[HISS+SOC] TaNbSi3C5 [P3m1, no. 156], at 3 GPa (remark: doubtful: the average over energy may be far from the value at the Fermi level itself, and can even change the other way): mean density of states in a window of roughly ±0.2 eV centred on EF = 0.235 states/eV per atom